Calculated properties

Task: estimate the DFT (PBE) result for fluorite-type PtSn2 [#225].
Answer: lattice constant a 6.545 Å, density 10.25 g/cm³, mean distance to the nearest neighbour 2.834 Å and shortest distance between two atoms 2.834 Å
When it is measured, a = 6.425 Å (fluorite type).

Task: estimate the DFT (PBE) result for In2Al2GaAs4Sb [Cm].
Answer: highest zone-centre vibration of the computed cell 337.1 cm⁻¹ and energy of mixing from In2Ga3As4Sb and In2Al3As4Sb in the Cm structure 6.825 meV/atom